First-principles data

## beta-Ga2O3 (space group C2/m), Mo on Ga's site, tetrahedral Ga site, charge +1, 2 unpaired electrons, no free-carrier scattering, averaged over directions
r²SCAN + T-matrix and Boltzmann transport results
remark: this method missed its lab check on dopants that give free carriers; the defect's scattering is probably a little low; leaves out scattering by the defect's spin or reorientation
lattice thermal conductivity at 300 K (1e17 defects/cm³): 18.7 W/(m K)
lattice thermal conductivity at 300 K (1e18 defects/cm³): 18.5 W/(m K)
lattice thermal conductivity at 300 K (1e19 defects/cm³): 17.3 W/(m K)
lattice thermal conductivity at 300 K (1e20 defects/cm³): 13.1 W/(m K)
lattice thermal conductivity at 300 K (1e21 defects/cm³): 6.44 W/(m K)